First-principles data

When the (010) surface of Cu2SiTe3 (space group Cc) (6.2 Å film) is calculated with HISS (remark: doubtful), the work function is 5.62 eV.
We ran HSE12+SOC on the (11-20) surface of Sc3GeS2 (space group P-3m1) (5.6 Å film) and found that its work function is 3.73 eV.
When the FeB-type TiSi (110) surface (space group #62) (6.3 Å film) is calculated with DFT-HSE06, the work function is 3.95 eV.
When the orthorhombic RhScGe (010) surface (space group #62) (4.1 Å film) is calculated with DFT-HSE06, the work function is 4.10 eV.
We ran DFT-HSE06 on the tetragonal Zn₄Cu₅Ag (101) surface (space group #123) (11.4 Å film) and found that its work function is 4.12 eV.
When the hexagonal Mg₃Ca (0001) surface (space group #194) (10.6 Å film) is calculated with DFT-PBEsol, the work function is 3.57 eV.
We ran vdW-DF3-opt1 on a (11-20)-oriented film of AgBaSi (about 11 Å thick (on the ordered crystal's own axes), with Cu for the outermost Ag) and found that its work function is 3.22 eV.
When a (001)-oriented film of La₄GeSb (about 9 Å thick (on the ordered crystal's own axes), with As for the outermost Sb) is calculated with DFT (LDA), the work function is 3.48 eV.